First-principles data

PBEsol run on columbite TiO2, neutral titanium vacancy defect (Vac_Ti), 24-atom supercell finished: total spin moment per cell = 4 μ_B, maximum spin magnetic moment on a single atom = 0.540 μ_B
MACE-MPA-0 (machine-learned potential) run on rock-salt ScN, neutral interstitial carbon atom (C_i), scandium-rich, 32 atoms/cell finished: energy of formation = 4.91 eV
PBEsol run on PtPd5Si3 (Amm2, No. 38), neutral palladium vacancy defect (Vac_Pd) (site 1 of 3), 36-atom supercell finished: N(E) within ~0.4 eV of E_F = 0.223 states/eV per atom
LDA run on K2BiPb3 (R-3m, No. 166) (remark: doubtful: it includes the strain energy of another functional's geometry) finished: formation energy per atom = -0.27 eV atom⁻¹
PBEsol run on CuZn(11-20) surface (R-3m, No. 166), 5.2 Å thick layer finished: γ_surf = 1.93 J/m2
PBE+D3(BJ) run on Sn2SSeTe2 (P3m1, No. 156), substitutional bismuth on the tellurium site (Bi_Te) (site 1 of 2), sublattice concentration 1/8 finished: energy of substitution = 0.05 eV
HSE06@PBE run on SnSi2 (Imm2) finished: computed E_g = 0.81 eV
PBEsol run on Co3NiFe8 (Pm-3m, No. 221), substitutional germanium on the iron site (Ge_Fe), sublattice concentration 1/16 finished: N(E) within ~0.4 eV of E_F = 0.887 states/eV per atom, spin polarisation near the Fermi level = -45.02 %, total spin moment per cell = 49.73 μ_B, maximum spin magnetic moment on a single atom = 2.676 μ_B
RPBE run on rock-salt CaS, neutral calcium vacancy defect (Vac_Ca), 32-atom supercell (remark: doubtful: the moment doesn't fit the electron count, so bands are partly filled on this k-mesh) finished: total spin moment per cell = 1.363 μ_B, maximum spin magnetic moment on a single atom = 0.157 μ_B
LDA run on rutile HfO2(1 0 0) surface, 7.2 Å thick layer finished: IP = 7.86 eV
LDA run on HgS (P63mc, No. 186) (remark: doubtful: it includes the strain energy of another functional's geometry) finished: formation energy per atom = -0.29 eV atom⁻¹ [measured: HgS (α (cinnabar), P3121): formation enthalpy -58.2 kJ/mol (298 K)]
PBE+D3(BJ) run on AuBr (P42/ncm, No. 138) finished: effective mass of electrons = 0.72 m₀
HSE06@PBE run on LiO4I (I41/a, No. 88), two-dimensional (2D) nanosheet, 2 ML finished: computed minimum direct energy gap = 4.012 eV
PBEsol run on Y2TaNbO8 (C2, No. 5), neutral yttrium vacancy defect (Vac_Y) (site 2 of 2), 24-atom supercell (remark: doubtful: the moment doesn't fit the electron count, so bands are partly filled on this k-mesh) finished: total spin moment per cell = 1.55 μ_B, maximum spin magnetic moment on a single atom = 0.197 μ_B
PBEsol run on Sn2GeSeTe2 (P3m1) finished: lowest zone-center optical phonon frequency (negative if imaginary) = 56.17 cm-1
r²SCAN run on Sc3In5BAl3N12 (P31m) finished: formation energy per atom = -0.86 eV atom⁻¹